Calculated properties

amorphous InGaZnO$_{4}$ with a low mass density of 5.53 g cm⁻³, Ga atom (bonded to 4 O; 2.96 Å from the defect) at an O vacancy (charge +2; the missing O was bonded to 2 In, 1 Ga and 1 Zn; nearest metals Zn at 2.2 Å, In at 2.5 Å, In at 2.6 Å, Ga at 3.0 Å and Ga at 3.3 Å) / r2SCAN meta-GGA (remark: not checked against measurements; a learned potential made the glass; includes a lasting rearrangement of the glass; without the cell's charged background, about 0.2 eV higher per unit of positive charge; with the core hole its sign may differ) / initial-state ΔBE(Ga 1s) vs. the Ga mean in the defect-free film 0.47 eV / initial-state Ga 1s core-level binding energy shift relative to the same atom in the defect-free structure 0.20 eV